Calculations on an In-vacancy complex in Si (total spin moment of 2 μB in the -1 charge state and 1 μB in the -2 charge state) with r²SCAN (remark: it has rearranged away from the named sites; the spin is unsure; one charge would lose its carrier to a band; such barriers missed their lab check, and real ones can be far lower) yield a classical capture barrier from the configuration-coordinate curves (electron capture at charge -1) of 0.21 eV and a Marcus capture barrier (electron capture at charge -1) of 0.22 eV. Calculations on a substitutional Re impurity at the Hf site in baddeleyite-type HfO2 (spin magnetic moments of 1 and 0 μB in charge states -2 and -3, respectively, metastable in charge state -2) with HSE06 (remark: one charge is never the lowest (negative U); such barriers missed their lab check, and real ones can be far lower) yield a classical capture barrier from the configuration-coordinate curves (electron capture at charge -2) of 0.00 eV and a Marcus capture barrier (electron capture at charge -2) of 0.00 eV.